Computed values

Crystal & Space group & Functional & Result \\
\hline
tetragonal CsNi$_2$Se$_2$ & I4/mmm, no. 139 & DFT (PBE) & D(E) averaged from about 0.2 eV below to about 0.2 eV above E$_F$ 1.142 states/eV per atom; degree of spin polarisation around E$_F$ -16.49 %; largest local magnetic moment (spin contribution) 0.475 μ_B; direction-averaged Drude plasma frequency 3.021 eV; ω$_p$ (basal plane) 3.573 eV; intraband plasma frequency ω$_p$ (E ∥ c) 1.359 eV \\
NiAs-type MoN & P63/mmc & WC & D(E) averaged from about 0.2 eV below to about 0.2 eV above E$_F$ 0.485 states/eV per atom; mean carrier speed at the Fermi energy 6.736 10⁵ m/s \\